Calculated properties

Calculations on Ba₆PS₄ (space group Cmcm, #63) with r²SCAN+rVV10 yield a number of electrons in occupied 5p states per Ba atom of 6.0, a centroid of the occupied Ba 5p PDOS (EF = 0) of -14.24 eV, a number of electrons in occupied 3p states per P atom of 4.9, a centroid of the occupied P 3p PDOS (EF = 0) of -1.83 eV, a number of electrons in occupied 3p states per S atom of 5.5 and a centroid of the occupied S 3p PDOS (EF = 0) of -3.57 eV.

Calculations on ordered Ba₀.₅Sr₀.₅O (space group R3̄m, #166) with DFT-r2SCAN yield a number of electrons in occupied 5p states per Ba atom of 5.9, a normalized first moment of the occupied Ba 5p projected density of states about the VBM of -10.71 eV, a number of electrons in occupied 2p states per O atom of 5.4 and a normalized first moment of the occupied O 2p projected density of states about the VBM of -0.69 eV.

Calculations on C₁₀H₁₆BrN₃ (space group Cc, #9) with r²SCAN+rVV10 yield a conduction-band density-of-states effective mass of 9.6 m₀, a conduction-band effective DOS at 300 K of 7.4e+20 cm^-3, an energy of the next conduction band above the lowest one of 0.03 eV, a hole effective mass of 12 m₀, a hole DOS effective mass of 7.1 m₀ and a NV (300 K) of 4.7e+20 cm^-3.

Calculations on C13H15ClN2O (space group P21) with r²SCAN+rVV10 yield a me* of 3.50 m₀.

With DFT-r2SCAN, we obtain for BaIrAl3 (space group Imma) a plasma frequency ωp of 1.69 eV, a √⟨v_F²⟩ of 3.30 ×10⁵ m/s, a ρλ of 61.5 ×10⁻¹⁶ Ω m², a lowest free-carrier plasma energy of 1.63 eV, a maximum plasma energy ħω_p of 1.78 eV and a product of resistivity and electron mean free path along the most favourable axis of 58.6 ×10⁻¹⁶ Ω m².

Calculations on Cs₃Rb₃AlF₈ (space group R3̄m, #166) with DFT-r2SCAN yield a net spin moment of 0.1 μB per atom.

With DFT-r2SCAN, we obtain for La₃Ni₈Cu (space group R3m, #160) a (ρλ)_max (worst transport axis) of 37.2 ×10⁻¹⁶ Ω m².

Calculations on Y₂SnI₂ (space group P3̄m1, #164) with r²SCAN+rVV10 yield a magnitude of the I quadrupole coupling constant of 38.6 MHz and a highest-frequency I NQR line of 11.6 MHz.